Simulation summary

compound	symmetry	system	theory	remark	lowest zone-centre optic mode frequency (negative when imaginary) [cm⁻¹]
calcium silver gallium germanide CaAg2GaGe	No. 107	using the SrAg2GaGe cell parameters	MACE-MPA-0 (machine-learned potential)	-	45.97
Ca3SeC3	No. 187	uniaxial strain ∥ [0001]: -2.25%	SevenNet-l3i5 (machine-learned potential)	-	80.96
V-Mo compound V5Mo	No. 164	-	HISS	doubtful: it relaxed to a cell whose proportions differ from the given one's by over 8%	96.90
gallium aluminum nitride Ga3AlN4	No. 160	uniaxial strain ∥ [11-20]: +0.8%	PET-OMat-S (machine-learned potential)	-	104.7